MoSSe, 2D sheet, uniaxially strained by +3.6% along a shortest lattice vector, transverse dimensions unchanged by DFT-PBE → mean NN distance 2.455 Å, out-of-plane distance between the outermost atoms 3.194 Å, distance from molybdenum to the closest atom in its first coordination shell 2.418 Å, maximum first-shell Mo–neighbour separation r$_{max}$ 2.555 Å
barium hafnium lead oxide Ba$_{2}$HfPbO$_{6}$ [P4/mmm], biaxially strained by +3% in the (001) plane, cell otherwise fixed by DFT-PBE → mean NN distance 2.327 Å, distance from barium to the closest atom in its first coordination shell 3.047 Å, maximum first-shell Ba–neighbour separation r$_{max}$ 3.111 Å
monoclinic cobalt monogermanide, +1.5% shear, axes [010] and [100] by DFT-PBEsol → mean NN distance 2.363 Å, distance from cobalt to the closest atom in its first coordination shell 2.341 Å, maximum first-shell Co–neighbour separation r$_{max}$ 2.679 Å
GeSiW [I4mm], +1.12% shear, axes [100] and [001] by DFT-PBEsol → mean NN distance 2.623 Å, distance from tungsten to the closest atom in its first coordination shell 2.621 Å, maximum first-shell W–neighbour separation r$_{max}$ 2.728 Å
ScGaSb2 [P3m1], on the lattice of AlGaSb2 by DFT-PBEsol → mean NN distance 2.613 Å, ⟨d⟩ from the Sc site to its 4 NNs 2.716 Å
AlCNi3 [Pm-3m], on the lattice of MgCNi3 by DFT-PBE → mean NN distance 2.068 Å, ⟨d⟩ from the Al site to its 12 NNs 2.701 Å
ZrTiO4 [Cmmm], +1% biaxial strain in the (001) plane, other dimensions held by DFT-PBEsol → mean NN distance 2.001 Å, distance from titanium to the closest atom in its first coordination shell 1.979 Å, maximum first-shell Ti–neighbour separation r$_{max}$ 1.999 Å
tungsten rhenium oxide WReO$_{6}$, 2D sheet by DFT-PBEsol → mean NN distance 1.799 Å, out-of-plane distance between the outermost atoms 6.256 Å, unit-cell edge length a 3.726 Å, lattice constant b 3.750 Å, ⟨d⟩ from the Re site to its 5 NNs 1.854 Å
CGe$_{3}$Pb$_{2}$Si$_{2}$ [Pm], in the Sn$_{2}$Si$_{2}$CGe$_{3}$ lattice by DFT (r2SCAN) → mean NN distance 2.212 Å, mean distance between the Pb site and its first-shell neighbors 2.329 Å
ordered MoSe$_{1.5}$Te$_{0.5}$ [P3m1], +2.4% [11$\bar{2}$0] uniaxial strain, lateral dimensions fixed by PBE+D3(BJ) → mean NN distance 2.561 Å, distance from molybdenum to the closest atom in its first coordination shell 2.528 Å, maximum first-shell Mo–neighbour separation r$_{max}$ 2.713 Å
HfMoNb$_{2}$S$_{4}$Se$_{4}$, 2D sheet by DFT-PBE → mean NN distance 2.516 Å, out-of-plane distance between the outermost atoms 3.485 Å, unit-cell edge length a 3.412 Å, lattice constant b 11.80 Å, ⟨d⟩ from the Nb site to its 6 NNs 2.538 Å
carbon, 2D sheet, biaxially strained in plane by -1.6% by DFT (r2SCAN) → mean NN distance 1.396 Å, out-of-plane distance between the outermost atoms 0.000 Å, distance from carbon to the closest atom in its first coordination shell 1.396 Å, maximum first-shell C–neighbour separation r$_{max}$ 1.396 Å
ordered Sr$_{0.5}$Ca$_{0.5}$O [R$\bar{3}$m], +2.4% [0001] uniaxial strain, lateral dimensions fixed by DFT-PBE → mean NN distance 2.505 Å, distance from calcium to the closest atom in its first coordination shell 2.482 Å, maximum first-shell Ca–neighbour separation r$_{max}$ 2.482 Å
Ti-Rh compound TiRh [P4/mmm], biaxially strained by -3% in the (110) plane, cell otherwise fixed by DFT-PBE → mean NN distance 2.620 Å, distance from titanium to the closest atom in its first coordination shell 2.620 Å, maximum first-shell Ti–neighbour separation r$_{max}$ 2.916 Å
Th-Sn compound Th$_{2}$Sn [I4/mcm], in the Th$_{2}$Ge lattice by DFT (r2SCAN) → mean NN distance 3.147 Å, ⟨d⟩ from the Sn site to its 10 NNs 3.168 Å
CuZr [Pm-3m], +1.6% uniaxial strain along [110], other dimensions held by DFT-PBEsol → mean NN distance 2.792 Å, distance from zirconium to the closest atom in its first coordination shell 2.792 Å, maximum first-shell Zr–neighbour separation r$_{max}$ 2.822 Å